DFT results

Crystal, Symmetry, Case, Theory, Remark, Result
InB₂N₃, "Cmc2₁, orthorhombic", -, SevenNet-l3i5 (machine-learned potential), -, mean atomic volume 8.4 Å³/atom
TiSnSe4, -, sheet, DFT (r2SCAN), -, workfunction 5.95 eV
Mg₅Cd₃S₈, "P4̄, tetragonal", uniaxial strain ε = +0.5% along [100], WC, -, total energy per atom referenced to zero strain 0.052 meV/atom; uniaxial stress (tension positive) 0.138 GPa
In₄AlAsSb₄, "P4mm, tetragonal", -, DFT (LDA), -, ΔHf 0.08 eV atom⁻¹
In₂Ga₂PSbAs₂, "C2, monoclinic", -, DFT (PBE), -, theoretical band gap 0.00 eV
RhPt₂Pd₂Au₃, "P2/m, monoclinic", ε_biax = -1% in the (001) plane, PET-OMat-S (machine-learned potential), -, mean atomic volume 16.0 Å³/atom
Li₂TaNbO₆, "R3̄, rhombohedral", at p = 8 GPa, RPBE, "doubtful: the k-points may have missed a band edge, or a crossing of bands", directionally averaged hole effective mass (harmonic mean) 0.856 m₀
MnCo3, P4/mmm, +2% biaxial strain in the (001) plane, DFT (PBEsol), doubtful, N(E) within ~0.2 eV of EF 1.149 states/eV per atom
CuCrAsCl, "R3m, rhombohedral", -, PET-OMat-S (machine-learned potential), -, mean atomic volume 19.2 Å³/atom
Cs₆Gd₄Hg₁₂Tl, "Immm, orthorhombic", -, PBE+U, -, a 11.84 Å; b lattice parameter 11.86 Å; c-axis lattice parameter 11.87 Å
SnGe₂Si₅, "R3m, rhombohedral", -, DFT (PBE), -, ΔHf 0.08 eV atom⁻¹
indium tantalate, "Cmmm, orthorhombic", in the InVO₄ lattice, mBJ, -, theoretical band gap 4.19 eV